First-principles data

AlB3N3P (Pmm2); DFT-LDA (remark: doubtful: it includes the strain energy of another functional's geometry); energy of formation: -0.41 eV/atom
ScSn2BiO6 (Amm2); LAK (remark: doubtful: it includes the strain energy of another functional's geometry); energy of formation: -1.76 eV/atom
In6GaP2As5 (R3m); PBE+D4; energy of formation: -0.19 eV/atom
Zn6SSe5 (P3m1); PET-MAD-S 1.6 (machine-learned potential); energy of formation: -0.89 eV/atom